Calculated properties

## Si0.5Ge0.5(100)-(2×1), with one H on each dimer atom, surface Ge atom (bonded to H and 2 Ge, and to Al of the adsorbate; 0.2 Å above the adsorbate-free surface's top heavy atom) beside reacted AlEt3 (split into C4H10Al (on Ge) and C2H5 (on Si)), coverage 0.82 per nm²
PBEsol ΔSCF on r2SCAN+rVV10 geometries results
remark: its lab check passed, but had no case like this; one random arrangement of the alloy; a 3p hole stands in for the 3d one; other products may be lower
BE(Ge 3d5/2) relative to E$_{vac}$ of the surface prior to adsorption (single-line experimental calibration): 33.56 eV
Ge 3d5/2 core-level shift with respect to the substrate line: -0.13 eV

## LiPtAl$_2$ in Fm-3m, after r2SCAN structural relaxation
r2SCAN meta-GGA results
ballistic conductance per unit area across the (001) plane: 0.682 ×10¹⁵ S/m²
ballistic conductance per unit area across the (110) plane: 0.689 ×10¹⁵ S/m²
ballistic conductance per unit area across the (111) plane: 0.723 ×10¹⁵ S/m²

## gaseous Sc(NH2)2, name: diamidoscandium
ωB97X-D3(BJ) results
distance between the central Sc atom and a coordinating N atom: 1.976 Å
N–Sc–N angle: 123 deg

## interstitial O at the coincidence interface of Si-terminated NiSi2(111) with Ti-terminated TiN(111), most stable site, one solute atom per 0.88 nm², matched at 7:12 surface cells, rotated by 10.9°, TiN strained by -2.8% and -2.8%
r2SCAN meta-GGA results
remark: an idealized interface, with no sites tried inside the TiN
distance between the oxygen solute and its closest silicon neighbor: 1.71 Å
distance between the oxygen solute and its closest titanium neighbor: 1.98 Å
net Bader charge of the O solute: -1.56 e
m$_{Hirshfeld}$ of the O solute: 0.00 Bohr magnetons
site volume of the O solute from Voronoi tessellation: 10.7 Å3

## B19 AuCd
HSE06 hybrid DFT results
remark: not checked against measurements
ballistic conductance per unit area across the (111) plane: 0.783 ×10¹⁵ S/m²
mean ballistic G/A, averaged over all planes: 0.795 ×10¹⁵ S/m²

## the gas-phase dissociative ionization e⁻ + BCpCl2 → BCl2⁺ + Cp + 2 e⁻
r2SCAN-D4//ωB97X-D3(BJ) results
remark: not checked against measurements
thermochemical threshold at 0 K: 10.79 eV

## 4H-SiC in P6$_3$mc, Al$_{\mathrm{Si}}$ defect, Si(h) site, total magnetization 1 μ_B (q = 0) and 0 μ_B (q = -1)
DD-r2SCAN results
generalized coordinate change ΔQ, charge states 0/-1: 0.54 amu^½ Å
largest single-atom relaxation between charge states 0 and -1: 0.05 Å

## α-Al$_2$O$_3$, In$_{\mathrm{Al}}$ defect, charge +1, spin 1/2, about C1 symmetry, nucleus: O with 3 Al at 1.88 to 1.97 Å and 1 In at 2.16 Å, 2.71 Å from the atom with the most spin
HSE06 hybrid DFT results
principal component of A(¹⁷O) with the smallest absolute value: 2.67 MHz
¹⁷O principal hyperfine coupling constant (middle by magnitude): 2.83 MHz
largest-magnitude principal value of the ¹⁷O hyperfine tensor: -9.51 MHz
core-polarization contribution to the ¹⁷O isotropic hyperfine coupling constant: 3.24 MHz

## bare Ru(0001), reaction C4H10O3P* + H2 → BuPO3H2 + H* at a full inhibitor layer of butylphosphonic acid (bound by BuPO3H2 → PC4H10O3* + ½ H2; 5.7 per nm²), 1.57 nm² cell, gas at 10 Pa
transition-state theory on optB88-vdW//r2SCAN+rVV10 results
remark: r2SCAN+rVV10 missed its lab check on layers' densities and losses; includes a rearrangement of the surface
Arrhenius parameter E$_a$ for the rate constant from the adsorbed state at 250 °C: 0.88 eV
log10[k(250 °C)/s⁻¹] for the adsorbed precursor state reacting: 3.7

## Cu in Fm-3m, substitutional Ta-Cl pair (both on Cu sites), supercell with 108 lattice sites
r2SCAN meta-GGA results
remark: this method missed its lab check on indium's pairs in Cu and Ag; the interaction reaches far, so further shells and periodic images may matter
binding energy E$_b$ in the most energetically favorable arrangement identified (positive values indicate attraction): 0.105 eV

## bixbyite In2O3 in Ia-3, Ti on In's site next to a vacancy of In, charge -1, spin 1/2, on the In site with 6 O at a mean 2.18 Å and the In site with 6 O at a mean 2.19 Å, about C1 symmetry, nucleus: Ti with 6 O at 1.82 to 2.22 Å, part of the defect, 5.28 Å from the atom with the most spin
DD-PBE0 on HSE06 geometries results
remark: transition-metal guests' couplings missed their lab check; this charge is never the stable one
isotropic part of the ⁴⁷Ti hyperfine tensor: 0.02 MHz
⁴⁷Ti anisotropic hyperfine coupling b (A∥ = a + 2b): -0.03 MHz

## pseudomorphic Re on W(110)
DFT (PBEsol) results
remark: the same calculation in r2SCAN+rVV10 missed its lab check on wetting
layer 1 addition energy per atom, relative to the equilibrium bulk metal (negative: wets): 0.05 eV
energy cost per atom of growing monolayer 2 from strain-free bulk metal: 0.21 eV
energy cost per atom of growing monolayer 3 from strain-free bulk metal: 0.23 eV
first-monolayer wetting energy per unit area relative to the bulk metal (negative = wetting): 0.13 J/m²
E$_b$(1 ML) = (E$_{slab}$ + N E$_{atom}$ − E$_{ML}$/slab)/N: 8.73 eV
burial energy per atom of the first monolayer, below the substrate's top layer: 0.25 eV